Simulation summary

Q: What does HSE06 ΔSCF on r2SCAN+rVV10 geometries give for an Al atom (in C2H6Al; bonded to 2 C, and to 2 O of the surface) of the adsorbed product of the step AlMe3 → AlMe2* + Me* on bare rutile TiO2(110) (coverage 0.87 per nm²) (remark: its lab check passed, but had no case like this; its calibration, in a metal, may not carry over; the product may have lower forms)?
A: The core-level Al 2p3/2 binding energy (from the vacuum level of the adsorbate-free surface, calibrated to one measured line) is 78.48 eV.

Task: estimate the optB88-vdW on rev-vdW-DF2 geometries result for an ordered monolayer of the carboxylic acid C11H5F17O2 (R-COOH → RCOO* + ½ H2, R = 1H,1H,2H,2H-perfluorodecyl) on adsorbate-free θ-phase TaN(0001) with Ta as the top layer (molecules packed at 3.36 per nm², 1 to a cell) (remark: this kind of calculation missed its lab check; such changes were mostly too negative; noisy by about 0.05 eV; a carboxylate has bent over, and binds through its carbon too).
Answer: change in work function on coating -0.43 eV

Q: What does r2SCAN on HSE06 geometries give for interstitial H next to interstitial H in cubic Y2O3 (Ia-3) (charge +1, spin 1/2, about C1 symmetry, nucleus: O with 4 Y at 2.26 to 2.33 Å and 1 H at 2.40 Å, 2.4 Å from the atom with the most spin) (remark: this charge is never the stable one)?
A: The quadrupole coupling eQVzz/h of ¹⁷O is -1.30 MHz and the net spin on the atom (in its Voronoi cell) is 0.074 electrons.

Task: estimate the r2SCAN on r2SCAN+rVV10 geometries result for intact adsorbed Mo(C6H6)2 on bare W(110) slab (coverage 0.88 × 10¹⁴ cm⁻²) (remark: partly dissociated, with a bond stretched by over 18%).
Answer: work function with the adsorbate 3.31 eV

Q: What does r2SCAN+rVV10 give for the reaction O-H* + ZrBr4 → O-ZrBr3* + HBr (first ligand exchange) on hydroxylated Al2O3(0001) of the α phase, with 15.3 bridging OH groups per nm² (in-plane supercell area of 1.37 nm²)?
A: The length of the new Zr-O bond in the product is 1.94 Å.

Task: estimate the HSE06 result for N_O near the a-Al2O3/a-In3GaZn2O8 interface (z = 5.3 Å into a-Al2O3 (z = 0 at interface 1), bonding neighbors: 4 Al) (remark: one site in one model; this method missed its lab check).
Answer: transition level above valence band of amorphous In3GaZn2O8 (+1/0) 1.48 eV, transition level below conduction band of amorphous In3GaZn2O8 (+1/0) 0.78 eV, transition level above valence band of amorphous Al2O3 (+1/0) 1.57 eV, transition level below conduction band of amorphous Al2O3 (+1/0) 3.87 eV, transition level above valence band of amorphous In3GaZn2O8 (0/-1) 2.00 eV and transition level below conduction band of amorphous In3GaZn2O8 (0/-1) 0.26 eV

Task: estimate the PBEsol result for orthorhombic AlLuSi (#63) (remark: not checked against measurements).
Answer: electron-phonon coupling constant λ 0.272, transport electron-phonon coupling constant λ_tr (along a) 0.282, transport electron-phonon coupling constant λ_tr (along b) 0.272, transport electron-phonon coupling constant λ_tr (along c) 0.259 and logarithmic average phonon energy ω_log 20.4 meV

Q: What does RPBE//r2SCAN+rVV10 give for the etch step CF3I(g) → CF3 (on 1 O) + I (on 2 Hf), with the surface's O-Hf and Hf-O formed, and O-Hf and Hf-O parted (CF3I breaking its C-I bond) on pristine monoclinic HfO2(001) (surface area of 1.06 nm² per cell) (remark: not checked against measurements; the surface is metastable, as it has a lower form)?
A: The activation barrier (from the adsorbed state) is 1.90 eV, the transition-state energy (relative to the separated reactants) is 2.08 eV, the reverse barrier is 3.51 eV and the overall barrier (largest rise from any state to a later one) is 2.08 eV.

Task: estimate the r²SCAN result for Mg_Hf in an amorphous-HfO2 stack with TiN(001) electrodes on both sides (2.4 angstrom from the electrode's outer atomic plane at interface no. 1, bonding partners 1 N and 5 O, 8.6×10¹³ per square centimetre) (remark: one site in one model; only its sign was checked against measurements).
Answer: shift of the electron barrier (positive if the effective work function rises) 0.26 eV

Task: estimate the PBEsol result for the band of the C-H stretch of CH bonded to two C and Hf (5 modes per cell) at the reacting site before the step O-Hf(C5H5)(OH)2* + H2O → O-Hf(OH)3* + CpH (earlier: HfCp(NMe2)3 binds at O-H and loses NMe2 as HNMe2, then H2O replaces the grafted group's NMe2 with OH, releasing HNMe2 (twice)) on OH-terminated α-cristobalite SiO2(101) with 4.9 single Si-OH groups per nm² (in-plane cell area of 1.6 nm²).
Answer: mean length of the stretching bonds 1.092 Å

Q: What does r2SCAN+rVV10 give for the reaction O-H* + O-ZrBr3* → (O)2ZrBr2* + HBr (later ligand exchange; following O-H* + ZrBr4 → O-ZrBr3* + HBr; the grafted Zr is bonded to two O and one OH of the surface) on hydroxylated monoclinic ZrO2(-111), with 4.5 bridging OH per nm² (1.33 nm² cell) (remark: may be largely strain)?
A: The length of the new Zr-O bond in the product is 1.98 Å.

Q: What does r2SCAN-D4/SMD//B3LYP-D4 give for the aqueous cleavage of the Si-O bond of Si(OH)3-OSO2OH (a cluster model of SiO2 in sulfuric acid) by HO2⁻ (keeping its O-O bond) (3 additional explicit H₂O, etchant at 1 mol L⁻¹, associative reaction path) (remark: this method missed its lab check)?
A: The Gibbs energy barrier at 25 °C (largest rise from the reactants or any minimum reached first) is 43.5 kJ/mol and the log10 of the Eyring rate per bond in s⁻¹ (25 °C, 1 mol/L of etchant) is 5.2.

Task: estimate the r2SCAN+rVV10 result for a periodic (110) heterostructure of alternating SrTiO3 and SrHfO3 perovskite layers (alternating 3 and 1 cation layers, zero stress, space group P21, pseudocubic axes with a ≤ b) (remark: this method missed its lab check; the cell is polar, so this may be a frozen ferroelectric's response; omits the quantum motion that keeps real SrTiO3 non-polar).
Answer: soft-mode frequency along a 132 cm-1, soft-mode frequency along b 132 cm-1, soft-mode frequency along c 158 cm-1, soft-mode share of the ionic permittivity along a 0.48, soft-mode share of the ionic permittivity along b 0.18 and soft-mode share of the ionic permittivity along c 0.24

Task: estimate the HSE06 on r2SCAN geometries result for a Zn atom (bonded to 4 O at 1.94 to 2.17 Å) in amorphous In-Zn mixed oxide with a molar In-to-Zn ratio of 1:2 (no defects, quench #3) (remark: such values missed their lab check; a learned potential made the glass).
Answer: quadrupole coupling C_Q of ⁶⁷Zn 22.8 MHz

Q: What does harmonic transition-state theory on RPBE//rev-vdW-DF2 give for the dissociation of adsorbed CH4 into adsorbed CH3 and H on the Al/Ru-terminated RuAl(110) surface?
A: The log10 of the backward rate constant in s⁻¹ (300 °C, per site at unit coverages) is 8.6 and the log10 of the reaction probability per collision from the gas (300 °C) is -8.2.

Q: What does r2SCAN molecular dynamics give for one impact of a neutral 25 eV Ar atom on (0001) face of β-Si3N4 carrying 6.0 NH2 and 6.0 NH groups per nm², with 2.7 HCl per nm² added (incident along the normal, on a line that passes 1.67 Å from Cl 1.9 Å above the top and 1.51 Å from H 0.5 Å above the top, slab at 0 K) (remark: one trajectory, not a mean)?
A: The greatest depth of the Ar (below the host's highest atom, negative above it) is 1.30 Å, the closest approach of the projectile to any Cl atom is 2.07 Å, the closest approach of the projectile to any H atom is 1.60 Å, the closest approach of the projectile to any N atom is 1.96 Å, the closest approach of the projectile to any Si atom is 2.41 Å and the greatest recoil energy of any of the slab's Si atoms is 0.96 eV.

Task: estimate the result of a mean-field microkinetic model on optB88-vdW//rev-vdW-DF2 (worse than guessing on published processes) for thermal ALD of Ni2Al3 on Al-terminated Ni2Al3(10-11) using Ni(CH2CHCH2)2 followed by Al(N(CH3)2)3 and then H2 (doses: 10 Pa for 2 s then 100 Pa for 10 s then 100 Pa for 10 s, with 5 s purges) (remark: this model missed its lab check; growth from the precursor alone may be false; the precursor already loosens a ligand as it lands; the model has no sink for the precursor's carbon, so any that stays limits growth; no growth of Ni2Al3, with solid C favoured; that may be false, as this functional puts deposition too far uphill; not yet steady).
Answer: net Al growth per cycle (200 °C) 0.011 atoms/nm² and net Ni growth per cycle (200 °C) 0.018 atoms/nm²

Q: What does ωB97M-V/C-PCM//B3LYP-D4 give for Si-Br bond cleavage in Si(SiH3)3-Br (cluster model of halogen-etched Si) by aqueous OH⁻ (reactants plus 4 explicit H2O, etchant conc. 1 M, direct non-adduct route) (remark: this method missed its lab check; rough, as its top isn't a saddle)?
A: The Gibbs energy barrier at 25 °C (largest rise from the reactants or any minimum reached first) is 32.7 kJ/mol and the log10 of the Eyring rate per bond in s⁻¹ (25 °C, 1 mol/L of etchant) is 7.1.

Task: estimate the PBEsol on r2SCAN geometries result for an Ga atom inserted into amorphous WO3 (charge: +3, configurational average over supercells) (remark: not checked against measurements; a learned potential made the glass; a saddle is unconfirmed; a lower path may be missing).
Answer: barrier to migrate 10 Å from its lowest site 2.42 eV

Task: estimate the r2SCAN with half a core hole result for an O atom (of a hydroxyl; neighbours Zn at 2.03 Å (which has 4 O), In at 2.22 Å (6 O), In at 2.41 Å (5 O); H at 0.980 Å; 0.98 Å from the defect) at interstitial H (charge +1; as a hydroxyl; nearest metals In at 2.4 Å, Zn at 2.4 Å, In at 2.7 Å, Zn at 2.7 Å and In at 2.7 Å) in amorphous In-Zn mixed oxide with a molar In-to-Zn ratio of 1:1 (1 eV broadening, energies calibrated against the measured ZnO peak) (remark: such values missed their lab check; a learned potential made the glass).
Answer: onset of the O K-edge absorption (where the cross-section reaches 0.25 Mb) 533.35 eV, centroid of the O K-edge absorption (over 528 to 548 eV) 539.83 eV, peak energy of the O K-edge absorption (1st of 2 peaks) 535.6 eV and peak energy of the O K-edge absorption (2nd of 2 peaks) 540.1 eV

Q: What does r²SCAN give for a SnSiSSe monolayer of the SnS structure type whose top side carries Si and Se and whose bottom side carries Sn and S (optimized after seeding polar displacements) (remark: not checked against measurements; another form is lower than the polar one)?
A: The valence band maximum relative to the vacuum above is -5.533 eV and the conduction band minimum relative to the vacuum above is -4.280 eV.

Task: estimate the r2SCAN+rVV10//rev-vdW-DF2 result for the reaction NiCp(NO)* → Ni(NO)* + (Cp)* on Si-terminated NiSi2(111) precovered with 5.2 CH3 per nm² (in-plane cell area 1.15 nm²) (remark: the same calculation in rev-vdW-DF2 missed its lab check on clean surfaces' barriers).
Answer: activation barrier from the adsorbed reactant 1.32 eV, energy of the transition state relative to the gas-phase reactant -0.01 eV and energy of the transition state less that on the clean surface, both relative to the gas 1.45 eV

Q: What does r2SCAN+rVV10//rev-vdW-DF2 give for solid In(iPr-guan)2Cl (molecular crystal, SG P21/c, 4 f.u./primitive cell, hypothetical packing modeled on the Al analog) (remark: the same calculation in rev-vdW-DF2 missed its lab check on differences between like compounds)?
A: The static sublimation energy (no vibrations) is 144.4 kJ/mol and the sublimation enthalpy at 298 K (estimated as the static energy minus 2RT) is 139.4 kJ/mol.

Task: estimate the HISS + one-dimensional multiphonon theory with HSE06 coupling result for a nitrogen substitutional on oxygen in hexagonal La2O3 (spin state with total moment 2 μB for defect charge +3 and 1 μB for defect charge +2) (remark: one charge is never the lowest (negative U); the host also self-traps holes; such values missed their lab check badly, and real capture can be far faster).
Answer: direct multiphonon capture cross-section at 300 K (hole capture at charge +2) 7.9e-19 cm²

Task: estimate the PW6B95-D3(BJ)//ωB97X-D3(BJ) result for the exchange reaction BBr3(g) + BCl3(g) → BBr2Cl(g) + BBrCl2(g) (remark: not checked against measurements).
Answer: reaction enthalpy at 298 K 0.6 kJ/mol

Task: estimate the r2SCAN+rVV10 result for an In dangling bond (back-bonded to two As and one O) near the Al2O3/In-terminated InAs(001) interface (0.7 Å into the InAs from interface 2, the lower cation-terminated (001) face of InAs against Al2O3, total charge 0, reaction: among the atoms of In• + HF, a step that breaks In-As and F-H and forms In-O, In-H and Al-F) (remark: one path at one site in one model; a more direct path may be much lower; not checked against measurements).
Answer: forward barrier 0.07 eV

Task: estimate the DD-PBE0 on HSE06 geometries result for Hf on Al's site next to S on N's site in wurtzite AlN (P63mc) (charge 0, spin 1, about C3v symmetry, nucleus: Hf with 4 N at 2.10 to 2.45 Å and 1 S at 2.40 Å, part of the defect and with the most spin) (remark: hardly checked against measurements for such a metal; the orbital term is left out, and may be large; the isotropic part lacks core polarization).
Answer: isotropic ¹⁷⁷Hf hyperfine coupling a -39.2 MHz and axial ¹⁷⁷Hf hyperfine coupling b (A∥ = a + 2b) 4.43 MHz

Q: What does HSE06 ΔSCF give for an In atom (bonded to 1 N at 2.10 Å and 4 O at 2.14 to 2.18 Å; bonded to the added N; 0.1 Å into the amorphous InGaZnO4 from the interface) at an O vacancy with added N (charge 0; spin moment 1 μB; 1.8 Å into the amorphous SiO2 from the interface) in a stack of a-SiO2-coated a-InGaZnO4 (model structure 2) (remark: atoms' shifts narrowly missed their lab check; one small model of the interface; the mean of any spin-split line)?
A: The core-level In 3d binding-energy shift (relative to the same atom without the defect) is -0.20 eV.

Task: estimate the rev-vdW-DF2 result for AlH(CH3) adsorbed on the Al-terminated Al3Ta(110) surface pre-covered by 8.6 Cl nm⁻² (in-plane cell area 1.4 nm²) (remark: the surface itself rearranges; the layer rearranges into a lower form than its reference; an adsorbed state may be short-lived; the layer has a lower arrangement that the search missed; may include a further rebuilding of the surface).
Answer: shortest bond from adsorbate Al to surface Al 2.65 Å, shortest bond from adsorbate Al to surface Ta 2.87 Å, shortest bond from adsorbate H to surface Al 1.66 Å, Al-C bond length within the adsorbate 1.97 Å, C-H bond length within the adsorbate 1.10 Å and Al-H bond length within the adsorbate 1.78 Å

Task: estimate the PBEsol on r2SCAN geometries result for Re on Si's site in TiSi2 (Cmcm) (the lowest of the inequivalent sites) (remark: not checked against measurements).
Answer: solution energy (against bulk Re and bulk Si) 1.48 eV

Q: What does r2SCAN on r2SCAN+rVV10 geometries give for a C atom (in C2H5Ga; bonded to 3 H and C) of reacted GaEt3 (split into C2H5Ga (on Ta), C2H5 (on Ta), C2H4 (on Ta) and H (on Ta)) on bare Ta(110) slab (coverage 0.81 × 10¹⁴ cm⁻²) (remark: other products may be lower)?
A: The Bader charge of C (ground state) is 0.01 e.

Task: estimate the LDA result for a bilayer of GaSe-type GaInSe2 (Se-Ga-In-Se from the bottom) on ZrSe2 sliding from AbC AbbA to AbC BccB stacking (anion positions in capital letters, lowest plane first, strained to remove the lattice mismatch) (remark: not checked against measurements).
Answer: lattice constant 3.766 Å, change in the electrostatic potential step (vacuum above minus below) -41.1 mV, switchable 2D polarization (half the magnitude of the change in the vertical dipole per area) 0.182 pC/m, sliding barrier (out of AbC AbbA stacking) 36.85 meV per unit cell, sliding barrier per area (out of AbC AbbA stacking) 3.000 meV/Å² and sliding barrier (out of AbC BccB stacking) 4.36 meV per unit cell